First-principles data

beta-silicon nitride (P6₃/m, #176), N self-interstitial (Nᵢ), charge -2, spin 1/2, about C1 symmetry, nucleus: Si with 5 N at 1.76 to 1.86 Å, 1.76 Å from the atom with the most spin by DD-PBE0 on HSE06 geometries (remark: this charge is never the stable one) -> atomic spin population (Voronoi partitioning) -0.009 electrons
atomic N adsorbed on fluorinated monoclinic ZrO2(-111), with 18.0 F per nm², coverage 0.75 per nm² by r²SCAN+rVV10 (remark: distant slab atoms move, so it may depend on the cell's size; the surface is metastable, as it has a lower form; a bond of the surface opens) -> shortest bond from adsorbate N to surface Zr 2.17 angstrom, shortest bond from adsorbate N to surface O 1.34 angstrom
gas-phase reaction SnMe3(nBu) → SnMe3 + nBu by CCSD(T)//PBE0-D3(BJ) -> BDE at 298 K 283.3 kJ mol⁻¹
an O vacancy in amorphous In-Ga oxide (In:Ga = 1:5), mean over samples by HSE06 (relaxed in HSE06) + transition-state theory with r²SCAN prefactors (remark: a learned potential made the glass; not checked against measurements) -> log10 of the defect diffusivity in cm²/s, charge +2, 100 °C -22.4, log10 of the defect diffusivity in cm²/s, charge +2, 200 °C -18.0, log10 of the defect diffusivity in cm²/s, charge +2, 300 °C -15.1, log10 of the defect diffusivity in cm²/s, charge +2, 400 °C -13.1